Computed values

Task: estimate the DFT-r2SCAN result for Mg3Ag7Ga2 (I4/mmm).
Answer: incompressibility 83 GPa

Task: estimate the DFT-r2SCAN result for orthorhombic Dy₃AlS₆ (Cmc2₁).
Answer: incompressibility 72 GPa

Q: What does DFT-r2SCAN give for cubic Rb₂KInF₆?
A: The incompressibility is 38 GPa.

Q: What does DFT-r2SCAN give for cubic Gd₃InN (Pm3̄m)?
A: The incompressibility is 86 GPa.

Q: What does DFT-r2SCAN give for Fe2Al3 (I4/mmm)?
A: The incompressibility is 123 GPa.

Task: estimate the DFT-r2SCAN result for orthorhombic Fe₃Ni (Cmmm).
Answer: incompressibility 182 GPa

Q: What does r²SCAN+rVV10 give for orthorhombic La₂GeSi₂ (Cmcm)?
A: The incompressibility is 76 GPa.

Task: estimate the DFT-r2SCAN result for Co7Ge (Cmmm).
Answer: incompressibility 192 GPa

Q: What does DFT-r2SCAN give for Li3ScO3 (R-3)?
A: The incompressibility is 110 GPa.

Q: What does r²SCAN+rVV10 give for rhombohedral Sr₂Hf₇O₁₆ (R3̄)?
A: The incompressibility is 202 GPa.

Q: What does r²SCAN+rVV10 give for tetragonal ZnIn₂SnP₄ (I4̄)?
A: The incompressibility is 73 GPa.

Task: estimate the r²SCAN+U result for triclinic Na₂Ni₃O₅ (P1̄).
Answer: incompressibility 144 GPa